Calculated properties

La2Rh4AgSb3 (space group P-4m2) was studied in DFT (r2SCAN) (remark: doubtful: the average over energy may be far from the value at the Fermi level itself, and can even change the other way), where its density of states within about 0.4 eV of the Fermi level equals 0.573 states/eV per atom. Aluminum on the zirconium site (Al(Zr)) in AlB2-type ZrB2 (space group P6/mmm) (1 in 8) was studied in hybrid DFT (HSE06), where its density of states within about 0.4 eV of the Fermi level equals 0.082 states/eV per atom. Within DFT (r2SCAN), Mn3Ir5 (space group Cmmm) is found to have a lattice constant a of 7.341 Å, a lattice constant b of 7.792 Å and a lattice constant c of 3.886 Å. a (10-10)-oriented Ca2Pd6Ge3 surface (space group P-62m) (12.6 Å film) was studied in r²SCAN+SOC, where its computed band gap equals 0.00 eV. Within DFT (r2SCAN), a (100)-oriented ThFe2Si2 surface (space group I4/mmm) (4.0 Å film) is found to have a net magnetic moment of 0.53 μB/atom. SrIn5 (space group Cmmm) was studied in DFT (PBEsol) (remark: without LO-TO splitting), where its highest zone-center phonon frequency equals 131 cm-1. The (11-20) surface of YH2Cl (space group P6/mmm) (11.4 Å film) was studied in DFT-LDA, where its electron affinity equals 3.92 eV. Within optB86b-vdW, beryllium on the magnesium site (Be(Mg)) in MgB4 (space group Pnma) (1 in 8) is found to have a computed widest gap near the Fermi level of 0.230 eV and a computed gap between filled and empty levels of 0.230 eV. a (010)-oriented Bi3InSe6 surface (space group P21/m) (6.2 Å film) was studied in N12, where its ionization energy equals 5.21 eV. Within v2-sregTM, BaPtIn3 (space group I4mm) is found to have a density of states within about 0.2 eV of the Fermi level of 0.511 states/eV per atom. A neutral antimony-on-tin antisite defect (Sb(Sn)) in Sr2SnSb2 (space group P4/mbm) (30-atom cell) was studied in DFT (r2SCAN), where its mean outward shift of the defect site's first shell of neighbours equals 0.010 Å and its largest shift of a host atom equals 0.069 Å. Within DFT (PBEsol), germanium on the gallium site (Ge(Ga)) (site 1 of 2) in MgScGa6 (space group P4/mmm) (1 in 24) is found to have a density of states within about 0.4 eV of the Fermi level of 0.401 states/eV per atom.